r²SCAN shifted to the HSE06 gap predicts that gallium aluminum oxide (Ga₂Al₄O₉) in P3̄c1 has an onset of direct absorption at 1 per μm of 6.72 eV, a calculated onset above band gap of 0.09 eV, an onset of direct absorption at 10 per μm of 7.33 eV, a direct absorption at 589 nm of 0.00 per μm and an efficiency of an ideal solar cell 0.5 μm thick by direct absorption of 0.0 %.
DFT (r2SCAN) predicts that SrPtGa intermetallic in P6₃/mmc has an electrons per atom (filled shells, Pt 5d) of 9.2, a band centre from the Fermi level (filled shells, Pt 5d) of -3.28 eV, an electrons per atom (filled shells, Ga 4s) of 1.5, a band centre from the Fermi level (filled shells, Ga 4s) of -6.50 eV, an electrons per atom (filled shells, Ga 4p) of 2.4 and a band centre from the Fermi level (filled shells, Ga 4p) of -2.72 eV.
DFT (r2SCAN) gives potassium tungsten oxide (K₅WO₆) in C2/m a states at Fermi level with spin-orbit coupling of 0.66 per eV per atom and a cohesive energy with spin-orbit coupling of 4.28 eV/atom.
r²SCAN+rVV10 predicts that SiH₃I in P2₁/c has a shear modulus of 3.9 GPa, a Young's modulus of 10.1 GPa, a Poisson ratio of 0.29, a density of 2.77 g/cm³, a hydrostatic bulk modulus of 7.8 GPa and a universal anisotropy index of 0.76.
DFT (r2SCAN) predicts that lanthanum rhodium zinc boride (LaRh₂Zn₂B) in P4/mmm has a field gradient Vzz (Zn) of -4.75 ×10²¹ V/m², a field gradient's asymmetry (Zn) of 0.00, a quadrupole coupling size (Zn) of 14.0 MHz, a highest NQR line (Zn) of 4.21 MHz, a field gradient Vzz (B) of 1.52 ×10²¹ V/m² and a field gradient's asymmetry (B) of 0.00.
DFT (r2SCAN) gives HfPd3Ga2 in P-3m1 a colour CIELAB (L*) of 73, a colour CIELAB (a*) of 1, a colour CIELAB (b*) of 6 and a colour CIELAB (C*) of 6.
r²SCAN+U predicts that SrZnVF6 in P312 has a magnetisation of 0.27 T.
DFT (r2SCAN) predicts that NiCu₄Ga intermetallic in C2/m has an electrons per atom (filled shells, Ga 4p) of 2.8 and a band centre from the Fermi level (filled shells, Ga 4p) of -4.29 eV.
DFT (r2SCAN) predicts that Cs2LiRuH6 in P-3m1 has an energy above hull of 52 meV/atom, a cohesive energy of 2.63 eV/atom and a density of 3.66 g/cm³.
r²SCAN+rVV10 gives barium indium antimonide (Ba₁₁InSb₉) in Iba2 an electron mass (along c) of 1.3 m_e, an electron mass (along b) of 1.3 m_e and an electron mass (along a) of 11 m_e.
r²SCAN+rVV10 predicts that Cs2ThPuS4 in P2/m has a mean Bader basin volume (Cs) of 36.4 Å³, a mean Bader basin volume (Th) of 21.8 Å³, a mean Bader basin volume (Pu) of 22.2 Å³ and a mean Bader basin volume (S) of 31.7 Å³.
DFT (r2SCAN) gives NiIrGaAl intermetallic in P4mm a reflectance (450 nm) of 37 %, a reflectance (550 nm) of 42 %, a reflectance (633 nm) of 51 % and a reflectance (650 nm) of 55 %.
DFT (r2SCAN) gives cobalt iron rhodium selenide (Co₂FeRhSe₆) in R3 a plasma frequency of 1.46 eV, a rms Fermi velocity of 2.46 ×10⁵ m/s, a resistivity times mean free path of 59.1 ×10⁻¹⁶ Ω m², a lowest plasma frequency of 1.40 eV, a highest plasma frequency of 1.57 eV and a resistivity times mean free path along best axis of 56.8 ×10⁻¹⁶ Ω m².
DFT (r2SCAN) gives Sr₂Rh₃CuSn₄ intermetallic in P4̄m2 an absorption of a small sphere in water (400 to 700 nm) of 31 μm²/μm³ and an absorption of a small sphere in water (700 to 1350 nm) of 5.7 μm²/μm³.
r²SCAN+rVV10 gives potassium promethium neptunium sulfide (K₃Pm₃NpS₈) in R3̄m a sizes of spin moments without 4f moments (with spin-orbit coupling, Np) of 2.81 μB.
DFT (r2SCAN) predicts that Hf₂RuAl₃ intermetallic in R3̄m has a unscreened plasma energy of free electrons of 4.03 eV, a least unscreened plasma energy over polarisations of 3.84 eV, a lowest plasmon of 18.14 eV, a plasmonic quality −ε1/ε2 at 633 nm of 0.20, a sunlight absorbed by an opaque piece of 40 % and a daylight through a 10 nm film of 27 %.
r²SCAN+rVV10 shifted to the HSE06 gap gives gold selenide (Au₂Se₃) in C2/c a calculated onset above band gap of 0.15 eV, an onset of direct absorption at 10 per μm of 0.85 eV, a direct absorption at 589 nm of 52 per μm and an efficiency of an ideal solar cell 0.5 μm thick by direct absorption of 11.8 %.
DFT (r2SCAN) predicts that barium scandium iridium oxide (Ba₃ScIrO₆) in R3̄c has a nearest neighbours (Ir–O) of 2.09 Å, a nearest neighbours (Sc–O) of 2.15 Å and a nearest neighbours (Ba–O) of 2.63 Å.
DFT (r2SCAN) gives barite-type EuSO₄ a mean electron effective mass of 0.51 m_e.
DFT (r2SCAN) gives Cs2PbF5 in Immm an electrons per atom (filled shells, F 2p) of 5.7 and a band centre from the Fermi level (filled shells, F 2p) of -3.64 eV.
DFT (r2SCAN) gives HfAuIn intermetallic in F4̄3m a gap slope with pressure of 5.0 meV/GPa, a calculated gap slope with log volume of -0.63 eV, a calculated least direct gap slope with log volume of -0.57 eV and a hydrostatic bulk modulus of 125 GPa.
r²SCAN+SOC gives C₁₃H₂₀O₃ in P1̄ a valence spin splitting of 0.00 meV, a valence spin splitting coefficient α of 0.00 eV Å, a conduction spin splitting of 0.00 meV and a conduction spin splitting coefficient α of 0.00 eV Å.
r²SCAN+rVV10 gives C₁₈H₁₈Cu₃N₁₈Na₂O₆ in P1̄ a hole mass (at 4° from c) of 3.5 m_e and a hole mass (at 15° from the normal to the ac plane) of 7.6 m_e.
r²SCAN+rVV10 gives In₂ZnTe₃Se in P1 an elastic constant (C11) of 47.3 GPa, an elastic constant (C12) of 27.5 GPa, an elastic constant (C13) of 25.1 GPa, an elastic constant (C22) of 48.1 GPa, an elastic constant (C23) of 25.1 GPa and an elastic constant (C33) of 46.9 GPa.